| Compound | Symmetry | Functional | Real part of the dielectric constant at a wavelength of 633 nm | Imaginary part of the dielectric function at 633 nm |
|---|---|---|---|---|
| Rh₄IrPd | #123 | r2SCAN | -34 | 30 |
| Rh₂Pt | #71 | r2SCAN | -35 | 30 |
| Ba₂Au₄SnGe₃ | #115 | r2SCAN | -3.2 | 12 |
| ScMoSi | #62 | r2SCAN | 6.8 | 25 |
| TiNbCrIr | #216 | r2SCAN | -2.8 | 43 |
| MgPtAuZn | #119 | r2SCAN | -9.8 | 11 |
| Nb2NiRh | P4/mmm | r2SCAN | -13 | 33 |
| Pd₇InTe₂ | #139 | r2SCAN | -11 | 18 |